Calculated properties

formula, case, method, remark, result
non-crystalline Ga2O3, "O atom (bonded to 3 Ga; 3.29 Å from the defect) at an O vacancy (charge +2; the missing O was bonded to 3 Ga; nearest metals Ga at 2.3 Å, Ga at 2.4 Å, Ga at 2.7 Å, Ga at 3.0 Å and Ga at 3.3 Å)", r2SCAN meta-GGA, such values missed their lab check; a learned potential made the glass, quadrupole coupling C_Q of ¹⁷O 6.35 MHz; field-gradient asymmetry η 0.29
clean (-111) facet of m-HfO2, "gain peak (mostly the C-H stretch of CH3 bonded to N; the higher in wavenumber of 2 such) in the infrared difference spectrum (after less before, reacting groups only, field normal to the surface, 20 cm-1 line width) of the step SiMe3(NMe2) → SiMe3* + NMe2*, cell area 1.3 nm²", r2SCAN+rVV10, such values missed their lab check in r2SCAN+rVV10; the product may have lower forms, harmonic wavenumber 3002 cm-1
gas-phase dissociative ionization e⁻ + Cu(acac)(OH2) → Cu(acac)⁺ + H2O + 2 e⁻, acac: acetylacetonato, r2SCAN-D4//ωB97X-D3(BJ), not checked against measurements; the double hybrid and the other functionals disagree, thermochemical threshold energy at 0 K 8.04 eV
"the aqueous conversion of [MoO2Cl(OH)(H2O)2] (distorted octahedral, singlet) to [MoO2Cl(OH)(H2O)] (trigonal bipyramidal, singlet)", balanced by liquid water, ωB97M-V/SMD//B3LYP-D4 with no outer waters, not checked against measurements, standard Gibbs energy change at 25 °C 10.3 kJ/mol